Simulation summary

Ta2VC3 (tantalum vanadium carbide) (C2/m), Mo atom occupying a Ta lattice site, 1 in 10 by DFT (LDA) → N(E) within ~0.4 eV of EF 0.432 states/eV per atom
R8 Ge (R-3) by DFT-PBE → N(E) within ~0.4 eV of EF 0.129 states/eV per atom
intermetallic Ni3Ir (Pm-3m) by DFT-PBEsol → N(E) within ~0.4 eV of EF 1.819 states/eV per atom
Ga5As2Sb3 (R3m), Ge atom occupying a Ga lattice site (site 4 of 5), 20% Ge by TPSS → N(E) within ~0.4 eV of EF 0.266 states/eV per atom